formula & case & method & remark & result \\
\hline
clean As-terminated Si(001)-(2×1) & reaction Al (adatom) + As (top layer) → Al (top layer) + As (adatom) (an adatom's exchange into the top layer), lateral cell area of 2.36 nm² & HSE06-D3(BJ)//r2SCAN+rVV10 & not checked against measurements; a lower path may exist & forward reaction barrier, Ea,fwd 1.49 eV; reverse barrier height Eb,rev 1.03 eV \\
N on O's site in amorphous In-Zn oxide (In:Zn = 5:1) & at an O site originally bonded to In at 2.09 Å, In at 2.14 Å, In at 2.19 Å, Fermi level at the conduction band minimum, against ½N2 and ½O2 & HISS & a learned potential made the glass; not checked against measurements, and a related check on crystals missed; one site in one model & formation energy at charge +1 4.90 eV; formation energy at charge -1 4.71 eV \\
reaction of [Co(H₂O)₆]²⁺ with C₆H₄NO₂⁻ in water to give [Co(C₆H₄NO₂)(H₂O)₄]⁺ and 2 H₂O & ligand, in any protonation state: picolinate & LC-ωPBE-D3(BJ)/SMD//B3LYP-D4 with no outer waters & the same calculation in ωB97M-V/SMD missed its lab check; the method's mean absolute error on like measurements is 8.8 log units & common logarithm of the equilibrium binding constant at 25 °C 14.6 \\
intermediate in the aqueous cleavage of the Si-O bond of Si(CH2NH2)(OH)2-OSiH3 (a cluster model of a low-k film or a silane's monolayer) by HF2⁻ & 3 further explicit waters, etchant at 1 mol/L, associative path; at this point: adduct & B3LYP-D4/C-PCM & - & interatomic distance r(Si-O) for the bond to the departing group 1.783 Å; Si–F distance to the incoming group 1.745 Å; angle θ between the newly formed bond and the bond to the leaving group (LG) 179 degrees \\
In-Ga-Zn oxide (amorphous, 1:3:2 metal atomic ratio) & O atom (neighbours Ga at 1.86 Å (which has 4 O), Ga at 1.88 Å (4 O), Zn at 1.95 Å (4 O); 2.41 Å from the defect) at an O vacancy holding one H (charge +1; as H on metal; the missing O was bonded to 2 In, 1 Ga and 1 Zn; nearest metals In at 2.1 Å, In at 2.2 Å, Ga at 2.2 Å, Zn at 2.6 Å and Zn at 3.6 Å) & r2SCAN & such values missed their lab check; a learned potential made the glass & electric quadrupole coupling constant C_Q of the O-17 nucleus 5.49 MHz; ηQ 0.28 \\
amorphous In-Ga-Zn oxide (In:Ga:Zn = 1:3:6) & O atom (bonded to 1 Ga and 3 Zn; 3.24 Å from the defect) at interstitial H (charge +1; as a hydroxyl; nearest metals Zn at 2.4 Å, Zn at 2.5 Å, Zn at 2.7 Å, Ga at 2.9 Å and In at 2.9 Å) & LAK on r2SCAN geometries & such values missed their lab check; a learned potential made the glass; the sign means little, as η is near 1 & electric quadrupole coupling constant C_Q of the O-17 nucleus 3.42 MHz \\
monoclinic hafnium oxide & Tc atom occupying a Hf lattice site, spin magnetic moments of 2 and 3 μB in charge states +1 and 0, respectively & DD-r2SCAN + one-dimensional multiphonon theory with HSE06 coupling & the host also self-traps holes; from an extrapolated curve; depends on where the coupling is taken; such values missed their lab check badly, and real capture can be far faster & σp (direct multiphonon, 300 K, q = 0) 2.6e-17 cm² \\
free pair of neutral barium and rhenium atoms & lowest state found, referenced to the free atoms & scalar-relativistic ωB97M-V & not checked against measurements & interatomic potential energy U(r) at r = 0.4 Å 8780.8 eV; interatomic potential energy U(r) at r = 0.45 Å 6090.7 eV; interatomic potential energy U(r) at r = 0.5 Å 4378.0 eV; interatomic potential energy U(r) at r = 0.6 Å 2417.4 eV; interatomic potential energy U(r) at r = 0.7 Å 1390.8 eV; interatomic potential energy U(r) at r = 0.8 Å 826.7 eV \\